SnMgSiGeN4 [Cm], +1% biaxial strain in the (001) plane | r2SCAN | longest Mg bond length in the first coordination shell 2.133 Å | strain along the (001) plane normal -0.537 %
Ga3Nb3N8 [Pm], +2% biaxial strain in the (100) plane | HSE06@PBE | calculated band gap 2.9 eV
HfSn2S3Se3, sheet | LDA | harmonic mean of the directional hole effective masses 0.208 m_e
InAlO3 [R-3c] | PBE | θD from elastic constants 521.6 K
Sn6SbAs3 [R-3m] | PBEsol | atomic volume 31 Å³/atom
InGa3Se3S [P3m1] | PBE+D3(BJ) | unit cell dimension a 3.787 Å | lattice constant c 15.94 Å | ρ 4.974 g/cm3 | mean NN distance 2.490 Å | minimum first-shell coordination distance d_min of Ga 2.401 Å | longest Ga bond length in the first coordination shell 2.616 Å
InB3Sb4 [Pm] | PBE | ρ 5.940 g/cm3 | mean NN distance 2.364 Å | unit cell dimension a 6.550 Å | cell parameter along the b axis 3.834 Å | lattice constant c 7.062 Å | β angle of the conventional unit cell 90.04 °
Ge2C [Fd-3m] | PBE | ΔEf 0.8 eV/atom
Mn2CuAl [Pmmm], +0.75% shear strain between [010] and [100] | PBEsol | net spin moment 1.4 μB/atom
PtPdSi2 [Pmn21], +3.38% shear strain between [001] and [100] | r2SCAN+rVV10 | average DOS within approximately ±0.2 eV of the Fermi level 0.221 states/eV per atom
10H-silicon carbide [P3m1], +2.4% biaxial strain in the (0001) plane | HSE06@PBE | calculated smallest valence-to-conduction band gap at the same k-point 4.122 eV; vs experiment: unstrained SiC (3C, F-43m): smallest direct gap = 6.0 eV (298 K)
KWN2F [P4/mmm] | PET-MAD-S 1.6 (machine-learned potential) | Voigt–Reuss–Hill shear modulus 110.4 GPa | Young's modulus (Voigt–Reuss–Hill average) 268.4 GPa | elastic stiffness coefficient c11 505.0 GPa | elastic stiffness coefficient c12 73.45 GPa | elastic stiffness coefficient c13 32.89 GPa | elastic stiffness coefficient c33 233.0 GPa